orthorhombic Zr₄CN₃ (space group Cmmm) ((001) in-plane biaxial strain of +0.75%) was studied in MACE-MPA-0 (machine-learned potential), where its strain energy equals 2.140 meV atom⁻¹ and its mean in-plane stress (negative in compression) equals 3.657 GPa. Within PBE, orthorhombic BaCo₃Pb₆ (space group Cmcm) is found to have a V/N of 24.7 Å³ per atom.